Within PBEsol ΔSCF on r2SCAN geometries, the Cl-vacancy pair (Cl_O–V_O) in baddeleyite (ZrO2) (charge -1, on the O site with 3 Zr at 2.05 to 2.16 Å, atom: Cl with 5 Zr at 2.43 to 3.30 Å and 8 O at 2.71 to 3.08 Å, part of the defect) (remark: such values missed their lab check, which had only other elements) is found to have a Cl 2p core-level shift with respect to Cl_O in the +1 charge state of -0.50 eV.